crystal & symmetry & system & functional & remark & γ_surf [J/m²] \\
\hline
Ca1 Cu1 Sc1 Se3 & P2₁/m & (001) slab, 16.9 Å slab & MACE-MPA-0 (machine-learned potential) & - & 0.29 \\
Ga1 Hf1 Ru1 & P6̄2m & (101̄0) slab, 12.1 Å slab & PBEsol & - & 2.49 \\
Mo1 Pd1 V2 & P4/mmm & (110) slab, 10.8 Å slab & vdW-DF3-opt2 & doubtful: it includes the strain energy of another functional's geometry & 2.43 \\
Au2 In1 Mg3 & Pmc2₁ & (110) slab, 11.9 Å slab & PBEsol & - & 1.09 \\
Ti6GaN & R-3 & (11-20) surface, 7.7 Å film & r2SCAN & - & 2.32 \\
Cu1 Ni1 Te1 & P4/nmm & (001) slab, 17.3 Å slab & HSE06 & doubtful: it includes the strain energy of another functional's geometry & 0.43 \\
potassium borohydride (KBH₄) & P4₂/nmc & (001) slab, 6.5 Å slab & MACE-MPA-0 (machine-learned potential) & - & 0.20 \\
Au1 P1 Sr1 & P2₁3 & (001) slab, 13.1 Å slab & r2SCAN+SOC & doubtful: it includes the strain energy of another functional's geometry & 0.79 \\
IrNiSi & F-43m & (110) surface, 11.5 Å film & PET-OMat-S (machine-learned potential) & - & 2.01 \\
Ga1 In1 Na2 Se4 & I4̄ & (100) slab, 10.1 Å slab & r2SCAN & - & 0.46 \\
Ag2 Ba1 Ge1 S4 & I222 & (100) slab, 10.0 Å slab & PBEsol+D3(BJ) & doubtful: it includes the strain energy of another functional's geometry & 0.72 \\
Cd1 Se2 Te3 Zn4 & Cm & (010) slab, 6.3 Å slab & vdW-DF2 & doubtful: it includes the strain energy of another functional's geometry & 0.31 \\
Al1 As2 In2 N1 & P3m1 & (112̄0) slab, 7.9 Å slab & r2SCAN & - & 0.52 \\
baddeleyite-type TaNO & - & (100) slab, 4.9 Å slab & PBEsol & - & 1.24 \\
NiWO4 & P2/c & (010) surface, 16.9 Å film & r2SCAN+rVV10 & not the ground state; doubtful: it includes the strain energy of another functional's geometry & 1.35 \\
CsCo2P2 & I4/mmm & (100) surface, 5.5 Å film & HSE06 & doubtful: it includes the strain energy of another functional's geometry & 1.07 \\
Al2 Cu1 Ru1 & Fm3̄m & (110) slab, 10.5 Å slab & MACE-MPA-0 (machine-learned potential) & - & 1.40 \\
Ag4 Cu1 & P4/mmm & (101) slab, 8.4 Å slab & r2SCAN & - & 1.14 \\
F1 O3 Se1 Y1 & P2₁/m & (010) slab, 7.0 Å slab & rev-vdW-DF2 & doubtful: it includes the strain energy of another functional's geometry & 0.49 \\
Br1 Li1 O2 Po1 & P2₁/m & (001) slab, 7.2 Å slab & HSE06 & - & 0.76 \\
Hf2 N4 Zr3 & P3̄m1 & (101̄0) slab, 11.1 Å slab & BEEF-vdW & doubtful: it includes the strain energy of another functional's geometry & 2.44 \\
Ag1 Cu5 Ni1 & R3m & (112̄0) slab, 5.2 Å slab & r2SCAN & - & 1.61 \\
TaNbN & P-3m1 & (11-20) surface, 9.3 Å film & PBEsol & - & 2.97 \\
NbAu2 & Cmcm & (001) surface, 12.0 Å film & r2SCAN+SOC & doubtful: it includes the strain energy of another functional's geometry & 1.16 \\